DD-RSH-CAM with spin-orbit coupling gives luzonite-type InGa3P4 (P-43m) a calculated Eg^dir − Eg (DD-RSH-CAM) of 0.00 eV.

DD-RSH-CAM with spin-orbit coupling predicts that Zn₄Ga₃Al₅O₁₆ (R32) has a calculated Eg^dir − Eg (DD-RSH-CAM) of 0.06 eV.

DD-RSH-CAM with spin-orbit coupling gives ZnGa₂SnAs₂P₂ (C2) a calculated Eg^dir − Eg (DD-RSH-CAM) of 0.03 eV.

DD-RSH-CAM with spin-orbit coupling predicts that Al₄SeS₃ (P6₃/mmc) has a calculated Eg^dir − Eg (DD-RSH-CAM) of 0.00 eV.